FrAgF5 (C2/m)
functional: HSE06
V/N: 19.6 Å^3/atom

RbK2InCl4 (P2/m), (001) in-plane biaxial strain of -1.5%
functional: PBEsol
remark: without LO-TO splitting
highest-frequency Γ mode without LO–TO splitting: 151 cm^-1

zinc-blende BP, under +4.5% shear between [110] and [001]
functional: PBEsol
lowest zone-centre optic mode frequency (negative when imaginary): 785.9 cm^-1

Ti2TaMoSi4 (Pmm2)
functional: PET-OMat-S (machine-learned potential)
bulk modulus B_0: 154 GPa

NbSi2 (Cmcm), (001) in-plane biaxial strain of -1.2%
functional: HSE06
remark: without LO-TO splitting
highest-frequency Γ mode without LO–TO splitting: 453 cm^-1

TeBiI (P3m1)
functional: DD-RSH-CAM
calculated E_g (direct): 1.774 eV
experiment: TeBiI (P-3m1): band gap 0.38 eV

Ta2W4Mo (R-3m)
functional: rev-vdW-DF2
V/N: 16.4 Å^3/atom

GeSi3C3Sn (R3m)
functional: r2SCAN+SOC
N(E) within ~0.2 eV of E_F: 0.114 states/eV per atom

hexagonal ZnTe (P6_3mc), under uniaxial strain of +4.5% in the [0001] direction, other dimensions fixed
functional: r2SCAN+D3(BJ)
energy relative to the unstrained structure: 16.22 meV atom⁻¹
uniaxial stress (tension positive): 4.309 GPa

CaAg2S2 (P-3m1), constrained to the SrAg2S2 lattice
functional: PBE0+SOC
calculated bandgap energy: 2.48 eV

CdHgZn2S4 (R3m), -3% uniaxial strain along [11-20]
functional: PBEsol
lowest zone-centre optic mode frequency (negative when imaginary): 25.56 cm^-1

NiPtAg2O4 (P2/m)
functional: LDA
remark: doubtful: the gap is so narrow that the bands may be crossed or inverted
calculated E_g (direct): 0.439 eV